DFT results

formula	method	remark	result
MoC(101̄0) contact on CrN(100)	r²SCAN+rVV10 with HSE06 band edges	this method failed a lab check: a barrier's change between two metals on one substrate	Ec − EF at the interface 0.814 eV; EF − Ev at the interface 0.805 eV
Cu(110) contact on Ge₂ON₂(110)	r²SCAN+rVV10 with HSE06 band edges	this method failed a lab check: a barrier's change between two metals on one substrate	Ec − EF at the interface 2.03 eV; EF − Ev at the interface 2.43 eV
Pd(100) contact on PbTi₃O₇(001), coincidence cell 4	r²SCAN+rVV10 with HSE06 band edges	this method failed a lab check: a barrier's change between two metals on one substrate	Ec − EF at the interface 1.29 eV; EF − Ev at the interface 2.00 eV
HfN(100) contact on K₂UO₄(001)	r²SCAN+rVV10 with HSE06 band edges	this method failed a lab check: a barrier's change between two metals on one substrate	Ec − EF at the interface 0.641 eV; EF − Ev at the interface 2.64 eV
PdSi(101) contact on KErS₂(101̄4), coincidence cell 2	r²SCAN+rVV10 with HSE06 band edges	this method failed a lab check: a barrier's change between two metals on one substrate; 4f levels left out	Ec − EF at the interface 1.26 eV; EF − Ev at the interface 1.94 eV
Ag(111) contact on CsAgO(101)	r²SCAN+rVV10 with HSE06 band edges	this method failed a lab check: a barrier's change between two metals on one substrate	Ec − EF at the interface 0.593 eV; EF − Ev at the interface 2.14 eV
Pnma Ir2Si(010) on P-1 HfZrO4(001) [baddeleyite (001)], fit 2	r²SCAN+rVV10 with HSE06 band edges	this method failed a lab check: a barrier's change between two metals on one substrate	Ec − EF at the interface 1.54 eV; EF − Ev at the interface 3.83 eV
PrCd(100) contact on CaWO₄(001)	r²SCAN+rVV10 with HSE06 band edges	this method failed a lab check: a barrier's change between two metals on one substrate; 4f levels left out	Ec − EF at the interface 0.447 eV; EF − Ev at the interface 5.13 eV
Ni₂Si(101) contact on NiF₂(110)	r²SCAN+rVV10 with HSE06 band edges	this method failed a lab check: a barrier's change between two metals on one substrate	Ec − EF at the interface 2.46 eV; EF − Ev at the interface 3.53 eV
NiAl(110) in contact with corundum-structured Al₂O₃(0001)	r²SCAN+rVV10 with HSE06 band edges	-	Ec − EF at the interface 4.59 eV
Mo₂C(010) contact on Cs₂P₃(001)	r²SCAN+rVV10 with HSE06 band edges	this method failed a lab check: a barrier's change between two metals on one substrate	Ec − EF at the interface 1.30 eV; EF − Ev at the interface 0.0868 eV
Fm-3m Co(100) on I-42d CuInS2(103)	r²SCAN+rVV10 with HSE06 band edges	this method failed a lab check: a barrier's change between two metals on one substrate	Ec − EF at the interface 0.448 eV; EF − Ev at the interface 0.740 eV
Ir/CdSe(101̄0) interface	r²SCAN with HSE06 band edges	this method failed a lab check: a barrier's change between two contacts on one III–V crystal; this method failed a lab check: a barrier's change between two nitrides or other such compounds on Si or Ge	Ec − EF at the interface -0.270 eV; EF − Ev at the interface 1.68 eV
Fm-3m Au(111) on P63/mmc LiNbO2(0001)	r²SCAN+rVV10 with HSE06 band edges	this method failed a lab check: a barrier's change between two metals on one substrate	Ec − EF at the interface 2.18 eV; EF − Ev at the interface 0.183 eV
Cu(110) contact on XeIF₇(112), coincidence cell 4	r²SCAN+rVV10 with HSE06 band edges	this method failed a lab check: a barrier's change between two metals on one substrate	Ec − EF at the interface 1.22 eV; EF − Ev at the interface 3.47 eV
Cmcm ZrGe2(010) on P-3m1 Nd2O3(0001)	r²SCAN+rVV10 with HSE06 band edges	this method failed a lab check: a barrier's change between two metals on one substrate; 4f levels left out	Ec − EF at the interface 1.28 eV; EF − Ev at the interface 3.99 eV
Ga/AlGaAs₂(001) interface	r²SCAN with HSE06 band edges	this method failed a lab check: a barrier's change between two contacts on one III–V crystal; this method failed a lab check: a barrier's change between two nitrides or other such compounds on Si or Ge	Ec − EF at the interface 1.08 eV; EF − Ev at the interface 0.660 eV
Pb(001) in contact with SnO2-terminated BaSnO₃(001)	r²SCAN+rVV10 with HSE06 band edges	-	Ec − EF at the interface -0.203 eV
monolayer SnSe supported on In(101)	r²SCAN+rVV10 with HSE06 band edges	this method failed a lab check: a barrier's change between two contacts, against spectra	Ec − EF at the interface 0.581 eV; EF − Ev at the interface 0.964 eV
Y₃Si₅/Ge(001) interface	r²SCAN with HSE06 band edges	-	Ec − EF at the interface 0.374 eV; EF − Ev at the interface 0.278 eV
monolayer PdS₂ supported on Sn(100)	r²SCAN+rVV10 with HSE06 band edges	this method failed a lab check: a barrier's change between two contacts, against spectra	Ec − EF at the interface 0.474 eV; EF − Ev at the interface 1.76 eV
Co(0001) in contact with corundum-structured In₂O₃(011̄2)	r²SCAN+rVV10 with HSE06 band edges	-	Ec − EF at the interface -0.350 eV
Mo(110) in contact with ZrSiO₄(101)	r²SCAN+rVV10 with HSE06 band edges	-	Ec − EF at the interface 2.23 eV
Ti₅Si₃(0001) contact on InN(0001)A	r²SCAN+rVV10 with HSE06 band edges	this method failed a lab check: a barrier's change between two metals on one substrate	Ec − EF at the interface -0.931 eV; EF − Ev at the interface 1.62 eV